2H-stacked MoS2 (P63/mmc) in which chlorine substitutes for 1.56% of the sulfur atoms (impurity density 5.8×10²⁰ cm⁻³), bulk van der Waals crystal, ordered neutral dopants, lattice fixed at undoped-host r2SCAN+rVV10 values, m (Cs) site, without spin-orbit coupling; LAK on r²SCAN+rVV10 geometries (remark: not checked against measurements; another form is close in energy, and other methods may prefer it); shift on doping of the lowest level into which the conduction band edge splits (majority spin) -0.051 eV; spectral weight of the lowest level into which the conduction band edge splits (majority spin) 55 %; shift on doping of the second-lowest level into which the conduction band edge splits (majority spin) 0.062 eV; spectral weight of the second-lowest level into which the conduction band edge splits (majority spin) 34 %
2H-MoSe2 (P63/mmc) with I on 2.08% of the Se sites (6.7×10²⁰ cm⁻³), bulk layered crystal, periodic array of neutral dopants, at the undoped r2SCAN+rVV10 lattice, no spin-orbit coupling; TASK on r²SCAN+rVV10 geometries (remark: not checked against measurements; its carriers are neither clearly free nor bound; the conduction band edge is ill-defined); shift on doping of the lowest level into which the conduction band edge splits (majority spin) -0.259 eV; spectral weight of the lowest level into which the conduction band edge splits (majority spin) 26 %; shift on doping of the second-lowest level into which the conduction band edge splits (majority spin) -0.041 eV; spectral weight of the second-lowest level into which the conduction band edge splits (majority spin) 54 %; shift on doping of the third-lowest level into which the conduction band edge splits (majority spin) 0.042 eV; spectral weight of the third-lowest level into which the conduction band edge splits (majority spin) 14 %
ZnO (P63mc) with Bi on 6.25% of the Zn sites (2.6×10²¹ cm⁻³), periodic array of neutral dopants, at the undoped r2SCAN lattice, no spin-orbit coupling; HSE06 on r²SCAN geometries (remark: not checked against measurements); shift on doping of the lowest level into which the conduction band edge splits -2.806 eV; spectral weight of the lowest level into which the conduction band edge splits 15 %; shift on doping of the second-lowest level into which the conduction band edge splits -2.650 eV; spectral weight of the second-lowest level into which the conduction band edge splits 15 %; shift on doping of the third-lowest level into which the conduction band edge splits 0.451 eV; spectral weight of the third-lowest level into which the conduction band edge splits 63 %
InP (F-43m) at a substitutional B doping level of 6.1×10²⁰ cm⁻³ (In-site dopant fraction x = 3.12%), neutral dopants in a periodic supercell, lattice constants fixed at the undoped r2SCAN+rVV10 values, without SOC; r2SCAN (remark: not checked against measurements); shift on doping of the lowest level into which the conduction band edge splits -0.162 eV; spectral weight of the lowest level into which the conduction band edge splits 87 %; shift on doping of the second-lowest level into which the conduction band edge splits 0.552 eV; spectral weight of the second-lowest level into which the conduction band edge splits 11 %
GaAs (F-43m) with F on 6.25% of the As sites (1.4×10²¹ cm⁻³), periodic dopants (q = 0, site sym. mm2), undoped r2SCAN cell, w/o SOC; LAK on r²SCAN geometries (remark: not checked against measurements; the host is distorted throughout the cell); shift on doping of the lowest level into which the conduction band edge splits 0.069 eV; spectral weight of the lowest level into which the conduction band edge splits 50 %; shift on doping of the second-lowest level into which the conduction band edge splits 0.529 eV; spectral weight of the second-lowest level into which the conduction band edge splits 17 %
InSb (F-43m) with C on 3.12% of the In sites (4.5×10²⁰ cm⁻³), periodic array of neutral dopants, at the undoped r2SCAN+rVV10 lattice, no spin-orbit coupling; LAK on r²SCAN geometries (remark: not checked against measurements; its carriers are neither clearly free nor bound; the conduction band edge is ill-defined); shift on doping of the lowest level into which the conduction band edge splits (minority spin) -0.646 eV; spectral weight of the lowest level into which the conduction band edge splits (minority spin) 46 %; shift on doping of the second-lowest level into which the conduction band edge splits (minority spin) 0.332 eV; spectral weight of the second-lowest level into which the conduction band edge splits (minority spin) 44 %
GaP (F-43m) with Sc on 3.12% of the Ga sites (7.7×10²⁰ cm⁻³), periodic array of neutral dopants, at the undoped r2SCAN lattice, no spin-orbit coupling; r2SCAN (remark: not checked against measurements); shift on doping of the lowest level into which the conduction band edge splits -0.129 eV; spectral weight of the lowest level into which the conduction band edge splits 71 %; shift on doping of the second-lowest level into which the conduction band edge splits 0.140 eV; spectral weight of the second-lowest level into which the conduction band edge splits 13 %
cubic ZnS (F-43m) with In on 6.25% of the Zn sites (1.6×10²¹ cm⁻³), periodic array of neutral dopants, at the undoped r2SCAN lattice, no spin-orbit coupling; HSE06 on r²SCAN geometries (remark: not checked against measurements; the conduction band edge is ill-defined); shift on doping of the lowest level into which the conduction band edge splits (majority spin) -0.882 eV; spectral weight of the lowest level into which the conduction band edge splits (majority spin) 58 %; shift on doping of the second-lowest level into which the conduction band edge splits (majority spin) 0.591 eV; spectral weight of the second-lowest level into which the conduction band edge splits (majority spin) 41 %
chlorine-doped γ-InSe, R3m, with Cl substituting for 6.25% of the Se atoms (1.1×10²¹ /cm³), layered bulk, periodic neutral impurities, site with 3 In neighbors in the layer's upper half (z), cell held at the host r2SCAN+rVV10 lattice, SOC neglected; HSE06 on r²SCAN+rVV10 geometries (remark: not checked against measurements; the conduction band edge is ill-defined); shift on doping of the lowest level into which the conduction band edge splits (majority spin) -0.539 eV; spectral weight of the lowest level into which the conduction band edge splits (majority spin) 38 %; shift on doping of the second-lowest level into which the conduction band edge splits (majority spin) 0.068 eV; spectral weight of the second-lowest level into which the conduction band edge splits (majority spin) 58 %
Pb-substituted β-Ga2O3 (C2/m, Pb on Ga sites, Pb/(Pb+Ga) = 8.33 at.%, 3.2×10²¹ cm⁻³), dopants: neutral and periodic, site neighbors: 6 O, lattice: undoped r2SCAN, site symmetry: m, SOC: off; TASK on r²SCAN geometries (remark: not checked against measurements; its carriers are neither clearly free nor bound; the conduction band edge is ill-defined); shift on doping of the lowest level into which the conduction band edge splits (majority spin) -2.135 eV; spectral weight of the lowest level into which the conduction band edge splits (majority spin) 43 %; shift on doping of the second-lowest level into which the conduction band edge splits (majority spin) 0.836 eV; spectral weight of the second-lowest level into which the conduction band edge splits (majority spin) 53 %
InP (F-43m) at a substitutional Pb doping level of 3.1×10²⁰ cm⁻³ (In-site dopant fraction x = 1.56%), neutral dopants in a periodic supercell, lattice constants fixed at the undoped r2SCAN+rVV10 values, without SOC; r2SCAN (remark: not checked against measurements; the conduction band edge is ill-defined); shift on doping of the lowest level into which the conduction band edge splits (minority spin) -0.148 eV; spectral weight of the lowest level into which the conduction band edge splits (minority spin) 66 %; shift on doping of the second-lowest level into which the conduction band edge splits (minority spin) 0.209 eV; spectral weight of the second-lowest level into which the conduction band edge splits (minority spin) 33 %
F-43m 3C-SiC with Be impurities filling 3.12% of the Si sites (N_Be = 1.5×10²¹ cm⁻³), neutral impurities periodically arranged on sites of 3m symmetry, undoped crystal's r2SCAN cell dimensions, no spin-orbit interaction; TASK on r²SCAN geometries (remark: not checked against measurements; another form is close in energy, and other methods may prefer it; its carriers are neither clearly free nor bound); shift on doping of the lowest level into which the conduction band edge splits (minority spin) 0.096 eV; spectral weight of the lowest level into which the conduction band edge splits (minority spin) 33 %; shift on doping of the second-lowest level into which the conduction band edge splits (minority spin) 0.189 eV; spectral weight of the second-lowest level into which the conduction band edge splits (minority spin) 66 %
2H-WS2 (P63/mmc) with Hf on 4.17% of the W sites (7.7×10²⁰ cm⁻³), bulk layered crystal, periodic array of neutral dopants, at the undoped r2SCAN+rVV10 lattice, no spin-orbit coupling; TASK on r²SCAN+rVV10 geometries (remark: not checked against measurements; its carriers just fill a band of the ordered array, and might be free in a random alloy); shift on doping of the lowest level into which the conduction band edge splits -0.033 eV; spectral weight of the lowest level into which the conduction band edge splits 19 %; shift on doping of the second-lowest level into which the conduction band edge splits 0.030 eV; spectral weight of the second-lowest level into which the conduction band edge splits 35 %; shift on doping of the third-lowest level into which the conduction band edge splits 0.090 eV; spectral weight of the third-lowest level into which the conduction band edge splits 39 %
2H polytype of MoS2 (P63/mmc) with tellurium replacing 6.25% of the sulfur (2.3×10²¹ dopant atoms per cm³), bulk layered material, ordered neutral dopants, lattice constants fixed at pristine r2SCAN+rVV10 values, SOC neglected; HSE06 on r²SCAN+rVV10 geometries (remark: not checked against measurements); shift on doping of the lowest level into which the conduction band edge splits -0.123 eV; spectral weight of the lowest level into which the conduction band edge splits 52 %; shift on doping of the second-lowest level into which the conduction band edge splits -0.024 eV; spectral weight of the second-lowest level into which the conduction band edge splits 30 %; shift on doping of the third-lowest level into which the conduction band edge splits 0.032 eV; spectral weight of the third-lowest level into which the conduction band edge splits 12 %
2H polytype of MoSe2 (P63/mmc) with oxygen replacing 6.25% of the selenium (2.0×10²¹ dopant atoms per cm³), bulk layered material, ordered neutral dopants, lattice constants fixed at pristine r2SCAN+rVV10 values, SOC neglected; HSE06 on r²SCAN+rVV10 geometries (remark: not checked against measurements); shift on doping of the lowest level into which the conduction band edge splits 0.070 eV; spectral weight of the lowest level into which the conduction band edge splits 58 %; shift on doping of the second-lowest level into which the conduction band edge splits 0.144 eV; spectral weight of the second-lowest level into which the conduction band edge splits 12 %; shift on doping of the third-lowest level into which the conduction band edge splits 0.288 eV; spectral weight of the third-lowest level into which the conduction band edge splits 18 %
2H polytype of MoTe2 (P63/mmc) with fluorine replacing 6.25% of the tellurium (1.6×10²¹ dopant atoms per cm³), bulk layered crystal, periodic neutral dopants, undoped r2SCAN+rVV10 lattice, site symmetry 3m, no SOC; HSE06 on r²SCAN+rVV10 geometries (remark: not checked against measurements; another form is close in energy, and other methods may prefer it); shift on doping of the lowest level into which the conduction band edge splits (minority spin) -1.147 eV; spectral weight of the lowest level into which the conduction band edge splits (minority spin) 11 %; shift on doping of the second-lowest level into which the conduction band edge splits (minority spin) 0.286 eV; spectral weight of the second-lowest level into which the conduction band edge splits (minority spin) 57 %; shift on doping of the third-lowest level into which the conduction band edge splits (minority spin) 0.576 eV; spectral weight of the third-lowest level into which the conduction band edge splits (minority spin) 7 %
GaAs (F-43m) at a substitutional Pb doping level of 6.9×10²⁰ cm⁻³ (Ga-site dopant fraction x = 3.12%), neutral dopants on a regular lattice, r2SCAN cell of the dopant-free crystal, SOC off; r2SCAN (remark: not checked against measurements; its carriers are neither clearly free nor bound; the conduction band edge is ill-defined); shift on doping of the lowest level into which the conduction band edge splits (minority spin) -0.218 eV; spectral weight of the lowest level into which the conduction band edge splits (minority spin) 44 %; shift on doping of the second-lowest level into which the conduction band edge splits (minority spin) 0.059 eV; spectral weight of the second-lowest level into which the conduction band edge splits (minority spin) 54 %
cubic ZnS (F-43m) doped with In on 1.56% of the Zn sites (4.0×10²⁰ cm⁻³), neutral dopants on a regular lattice, r2SCAN cell of the dopant-free crystal, SOC off; TASK on r²SCAN geometries (remark: not checked against measurements); shift on doping of the lowest level into which the conduction band edge splits (minority spin) -0.234 eV; spectral weight of the lowest level into which the conduction band edge splits (minority spin) 51 %; shift on doping of the second-lowest level into which the conduction band edge splits (minority spin) 0.161 eV; spectral weight of the second-lowest level into which the conduction band edge splits (minority spin) 48 %
cubic BN (F-43m) with C at 6.25% of the N positions and a dopant density of 5.3 × 10²¹ /cm³, neutral dopants on a regular lattice, r2SCAN cell of the dopant-free crystal, SOC off; LAK on r²SCAN geometries (remark: not checked against measurements); shift on doping of the lowest level into which the conduction band edge splits 0.142 eV; spectral weight of the lowest level into which the conduction band edge splits 67 %; shift on doping of the second-lowest level into which the conduction band edge splits 0.373 eV; spectral weight of the second-lowest level into which the conduction band edge splits 33 %
C-doped InAlP2 (P-4m2, 1.4×10²¹ cm⁻³, 12.5% of In sites substituted), ordered alloy host, neutral periodic dopants, undoped r2SCAN lattice kept, Wyckoff site symmetry m, no SOC; TASK on r²SCAN geometries (remark: not checked against measurements; another form is close in energy, and other methods may prefer it); shift on doping of the lowest level into which the conduction band edge splits (majority spin) 0.009 eV; spectral weight of the lowest level into which the conduction band edge splits (majority spin) 43 %; shift on doping of the second-lowest level into which the conduction band edge splits (majority spin) 0.235 eV; spectral weight of the second-lowest level into which the conduction band edge splits (majority spin) 16 %; shift on doping of the third-lowest level into which the conduction band edge splits (majority spin) 0.705 eV; spectral weight of the third-lowest level into which the conduction band edge splits (majority spin) 18 %
P3̅m1 HfS2 with Re at 3.1×10²⁰ cm⁻³ on 2.08% of Hf sites, bulk layered material, ordered neutral dopants, lattice constants fixed at pristine r2SCAN+rVV10 values, SOC neglected; LAK on r²SCAN+rVV10 geometries (remark: not checked against measurements); shift on doping of the lowest level into which the conduction band edge splits (minority spin) -0.058 eV; spectral weight of the lowest level into which the conduction band edge splits (minority spin) 72 %; shift on doping of the second-lowest level into which the conduction band edge splits (minority spin) 0.064 eV; spectral weight of the second-lowest level into which the conduction band edge splits (minority spin) 24 %
4H polytype of SiC (P6₃mc) with vanadium substituted for 6.25% of its silicon atoms (3.0×10²¹ dopants per cm³), periodic array of neutral dopants, site beside 4 C (quasi-cubic), at the undoped r2SCAN lattice, no spin-orbit coupling; TASK on r²SCAN geometries (remark: not checked against measurements); shift on doping of the lowest level into which the conduction band edge splits (majority spin) -0.272 eV; spectral weight of the lowest level into which the conduction band edge splits (majority spin) 18 %; shift on doping of the second-lowest level into which the conduction band edge splits (majority spin) -0.213 eV; spectral weight of the second-lowest level into which the conduction band edge splits (majority spin) 30 %; shift on doping of the third-lowest level into which the conduction band edge splits (majority spin) 0.102 eV; spectral weight of the third-lowest level into which the conduction band edge splits (majority spin) 29 %
oxygen-doped 4H-SiC (P6_3mc) containing 3.0×10²¹ cm⁻³ of substitutional O_Si (6.25% of that sublattice), r2SCAN cell dimensions of the dopant-free crystal, periodic neutral dopants, k site 4-fold coordinated by C, local point group m, spin-orbit effects excluded; HSE06 on r²SCAN geometries (remark: not checked against measurements; the structure may be peculiar to so small a cell; another form is close in energy, and other methods may prefer it); shift on doping of the lowest level into which the conduction band edge splits 0.025 eV; spectral weight of the lowest level into which the conduction band edge splits 24 %; shift on doping of the second-lowest level into which the conduction band edge splits 0.262 eV; spectral weight of the second-lowest level into which the conduction band edge splits 26 %; shift on doping of the third-lowest level into which the conduction band edge splits 0.425 eV; spectral weight of the third-lowest level into which the conduction band edge splits 17 %
2H polytype of WSe2 (P63/mmc) with chlorine replacing 6.25% of the selenium (2.0×10²¹ dopant atoms per cm³), bulk layered material, ordered neutral dopants, lattice constants fixed at pristine r2SCAN+rVV10 values, SOC neglected; r²SCAN on r²SCAN+rVV10 geometries (remark: not checked against measurements); shift on doping of the lowest level into which the conduction band edge splits -0.342 eV; spectral weight of the lowest level into which the conduction band edge splits 23 %; shift on doping of the second-lowest level into which the conduction band edge splits -0.124 eV; spectral weight of the second-lowest level into which the conduction band edge splits 48 %; shift on doping of the third-lowest level into which the conduction band edge splits -0.058 eV; spectral weight of the third-lowest level into which the conduction band edge splits 13 %
As-substituted β-Ga2O3 (C2/m, As on Ga sites, As/(As+Ga) = 4.17 at.%, 1.6×10²¹ cm⁻³), dopants: neutral and periodic, site neighbors: 6 O, lattice: undoped r2SCAN, site symmetry: m, SOC: off; LAK on r²SCAN geometries (remark: not checked against measurements; another form is close in energy, and other methods may prefer it; the conduction band edge is ill-defined); shift on doping of the lowest level into which the conduction band edge splits -1.740 eV; spectral weight of the lowest level into which the conduction band edge splits 25 %; shift on doping of the second-lowest level into which the conduction band edge splits 0.389 eV; spectral weight of the second-lowest level into which the conduction band edge splits 74 %